Ba4Sr2Ca3 [C2/m]; DFT-PBEsol; E_form 0.0 eV per atom